Calculations on tondiite Cu3Mg(OH)6Cl2 with r2SCAN shifted to the HSE06 gap yield an ordinary refractive index at 589 nm of 1.84 and a refractive index for 589 nm light polarised parallel to the c-axis of 1.73.

Calculations on aluminium trichloride in No. 148 with r2SCAN+rVV10 shifted to the HSE06 gap yield an ordinary refractive index at 589 nm of 1.82 and a refractive index for 589 nm light polarised parallel to the c-axis of 1.78. When AlCl3 (C2/m) is measured, the refractive index is 1.56 (at 589 nm). When AlCl3 (hexagonal) is measured, the refractive index is 1.56 (at 589 nm).

With r2SCAN+rVV10 shifted to the HSE06 gap, we obtain for C8H13Cl2N5O4Zn in No. 2 a refractive index at 589 nm in a direction 37° from the a axis of 1.57, a refractive index at 589 nm for light polarized at 25° to b of 1.82 and a refractive index at 589 nm at 46° to the c axis of 1.86.

Calculations on CdGaSbO5 in No. 15 with r2SCAN shifted to the HSE06 gap yield a refractive index at 589 nm at 10° to the c axis of 1.91, a refractive index at 589 nm nearly normal to the bc plane of 1.94 and a real part of the refractive index for E ∥ b at 589 nm of 1.95.

With r2SCAN+U shifted to the HSE06 gap, we obtain for α-dinickel diphosphate a refractive index at 589 nm at 38° to the c axis of 1.71, a refractive index at 589 nm in a direction 14° from the a axis of 1.74 and a real part of the refractive index for E ∥ b at 589 nm of 1.76.

With r2SCAN+rVV10 shifted to the HSE06 gap, we obtain for C2H2CdClN3 in No. 15 a real part of the refractive index for E ∥ b at 589 nm of 1.82, a 589 nm index of refraction with vibration direction nearly normal to (001) of 1.84 and a refractive index at 589 nm in a direction 6° from the a axis of 1.85.

Calculations on CsK2AuO in No. 123 with r2SCAN+rVV10 shifted to the HSE06 gap yield an ordinary refractive index at 589 nm of 1.99 and a refractive index for 589 nm light polarised parallel to the c-axis of 2.15.

Calculations on BaPb2IF5 in P4/nmm with r2SCAN shifted to the HSE06 gap+SOC yield an ordinary refractive index at 589 nm of 2.14 and a refractive index for 589 nm light polarised parallel to the c-axis of 2.04.

Calculations on Sr6Lu2Al4O15 in No. 5 with r2SCAN shifted to the HSE06 gap yield a real part of the refractive index for E ∥ b at 589 nm of 1.79, a refractive index at 589 nm at 32° to the c axis of 1.80 and a refractive index at 589 nm in a direction 31° from the a axis of 1.81.

Calculations on KSn(SO4)F in No. 2 with r2SCAN shifted to the HSE06 gap yield a refractive index at 589 nm in a direction 17° from the a axis of 1.70, a refractive index at 589 nm at 51° to the c axis of 1.71 and a refractive index at 589 nm for light polarized at 20° to b of 1.73.

Calculations on Hf2ON2 in No. 1 with r2SCAN shifted to the HSE06 gap yield a refractive index at 589 nm at 53° to the c axis of 2.55, a refractive index at 589 nm for light polarized at 46° to b of 2.58 and a refractive index at 589 nm at 48° to the c axis of 2.58.

Calculations on Tl3GdI6 in No. 5 with r2SCAN+rVV10 shifted to the HSE06 gap yield a refractive index at 589 nm at 35° to the c axis of 2.11, a refractive index at 589 nm in a direction 12° from the a axis of 2.18 and a real part of the refractive index for E ∥ b at 589 nm of 2.20.

Calculations on K2UTiS6 in Cm with r2SCAN shifted to the HSE06 gap yield a refractive index at 589 nm at 18° to the c axis of 2.02, a real part of the refractive index for E ∥ b at 589 nm of 2.61 and a refractive index at 589 nm in a direction 27° from the a axis of 2.70.

Calculations on Rb2H2Se in No. 15 with r2SCAN+rVV10 shifted to the HSE06 gap yield a refractive index at 589 nm at 31° to the c axis of 1.88, a real part of the refractive index for E ∥ b at 589 nm of 1.93 and a refractive index at 589 nm in a direction 52° from the a axis of 1.93.

Calculations on RbAgRuCl6 in No. 5 with r2SCAN+rVV10 shifted to the HSE06 gap yield a refractive index at 589 nm at 15° to the c axis of 1.83, a refractive index at 589 nm in a direction 32° from the a axis of 2.01 and a real part of the refractive index for E ∥ b at 589 nm of 2.03.

Calculations on triiron tetraselenide in No. 80 with r2SCAN shifted to the HSE06 gap yield an ordinary refractive index at 589 nm of 2.83 and a refractive index for 589 nm light polarised parallel to the c-axis of 3.28.

With r2SCAN shifted to the HSE06 gap, we obtain for La(SeO3)2 in No. 14 a 589 nm index of refraction with vibration direction nearly normal to (001) of 0.42, a real part of the refractive index for E ∥ b at 589 nm of 2.00 and a refractive index at 589 nm in a direction 4° from the a axis of 2.10.

With r2SCAN shifted to the HSE06 gap, we obtain for wolframite-type zinc molybdenum oxide a real part of the refractive index for E ∥ b at 589 nm of 2.33, a refractive index for 589 nm light polarised parallel to the c-axis of 2.55 and a refractive index for 589 nm light polarised parallel to the a-axis of 2.56.

With r2SCAN shifted to the HSE06 gap+SOC, we obtain for CsLi2LaI6 in R-3 an ordinary refractive index at 589 nm of 1.86 and a refractive index for 589 nm light polarised parallel to the c-axis of 1.83.

With r2SCAN+U+rVV10 shifted to the HSE06 gap, we obtain for Mn(HF2)F3 in No. 15 a real part of the refractive index for E ∥ b at 589 nm of 1.61, a refractive index at 589 nm at 12° to the c axis of 1.67 and a refractive index at 589 nm in a direction 39° from the a axis of 1.81.

With r2SCAN+rVV10 shifted to the HSE06 gap, we obtain for Cs2Bi2PaTe6 in C2/m a RI (λ = 589 nm, ⊥ ab plane) of 2.60, a refractive index at 589 nm in a direction 4° from the a axis of 3.00 and a refractive index at 589 nm nearly normal to the ac plane of 3.02.

With r2SCAN+rVV10 shifted to the HSE06 gap, we obtain for LiPb2BiO4 in No. 59 a refractive index for 589 nm light polarised parallel to the a-axis of 2.36, a real part of the refractive index for E ∥ b at 589 nm of 2.34 and a refractive index for 589 nm light polarised parallel to the c-axis of 2.31.

With r2SCAN shifted to the HSE06 gap, we obtain for K2TeO2F4 in No. 87 an ordinary refractive index at 589 nm of 1.48 and a refractive index for 589 nm light polarised parallel to the c-axis of 1.57.

With r2SCAN+rVV10 shifted to the HSE06 gap, we obtain for TbBr2Cl in No. 12 a refractive index at 589 nm at 40° to the c axis of 1.83, a real part of the refractive index for E ∥ b at 589 nm of 1.86 and a refractive index at 589 nm in a direction 20° from the a axis of 1.89.

Calculations on C7H16AgN3O4 in No. 2 with r2SCAN+rVV10 shifted to the HSE06 gap yield a refractive index at 589 nm for light polarized at 24° to b of 1.64, a refractive index at 589 nm in a direction 40° from the a axis of 1.72 and a refractive index at 589 nm at 48° to the c axis of 1.74.

With r2SCAN+rVV10 shifted to the HSE06 gap, we obtain for In6SnTe10 in No. 5 a refractive index at 589 nm in a direction 40° from the a axis of 3.70, a real part of the refractive index for E ∥ b at 589 nm of 3.71 and a refractive index at 589 nm at 40° to the c axis of 3.74.

Calculations on MgIn4S7 in No. 164 with r2SCAN+rVV10 shifted to the HSE06 gap yield an ordinary refractive index at 589 nm of 2.86 and a refractive index for 589 nm light polarised parallel to the c-axis of 3.04.

Calculations on LiCrMo2O8 in No. 2 with r2SCAN+U shifted to the HSE06 gap yield a refractive index at 589 nm for light polarized at 59° to b of 2.10, a refractive index at 589 nm in a direction 34° from the a axis of 2.12 and a refractive index at 589 nm at 23° to the c axis of 2.15.

With r2SCAN+U shifted to the HSE06 gap, we obtain for Sr3Fe2MoO9 in No. 12 a real part of the refractive index for E ∥ b at 589 nm of 2.42, a 589 nm index of refraction with vibration direction nearly normal to (001) of 2.44 and a refractive index at 589 nm in a direction 3° from the a axis of 2.46.

With r2SCAN+rVV10 shifted to the HSE06 gap, we obtain for KGa3Cl8 in No. 12 a refractive index at 589 nm in a direction 28° from the a axis of 1.74, a real part of the refractive index for E ∥ b at 589 nm of 1.74 and a refractive index at 589 nm at 29° to the c axis of 1.78.

With r2SCAN shifted to the HSE06 gap, we obtain for SrBiPuO6 in No. 163 an ordinary refractive index at 589 nm of 2.58 and a refractive index for 589 nm light polarised parallel to the c-axis of 2.15.

Calculations on Bi6SiTe10 in No. 166 with r2SCAN+rVV10 shifted to the HSE06 gap yield an ordinary refractive index at 589 nm of 6.45 and a refractive index for 589 nm light polarised parallel to the c-axis of 6.05.